We ran r2SCAN meta-GGA on PbMg(SO4)2 (space group C2/m) and found that its minimum S–O interatomic distance is 1.45 Å, its minimum Mg–O interatomic distance is 2.00 Å and its minimum Pb–O interatomic distance is 2.61 Å.

We ran r2SCAN meta-GGA on Ta2Nb4Si5 (space group Ibam) and found that its real dielectric function ε_1(633 nm) is 3.9 and its imaginary part of the dielectric function at 633 nm is 19.